Computed values

At the TASK level, AgTlTe in Pnma (remark: doubtful) shows an electron effective mass of 0.24 m_e.
At the r2SCAN level, Si<sub>2</sub>CGe in I-42d (+1% biaxial strain in the (001) plane) shows an electron effective mass of 0.26 m_e.
At the LDA level, β-quartz silicon dioxide shows an electron effective mass of 0.53 m_e. In experiments on SiO2 (amorphous), the electron mass is 0.5 m_e (film, tunnelling effective mass, thermally grown thin oxide, Fowler-Nordheim tunnelling).
According to LDA, K<sub>2</sub>Li<sub>8</sub>TaNbO<sub>10</sub> in P1 (remark: doubtful) has an electron effective mass of 5.32 m_e.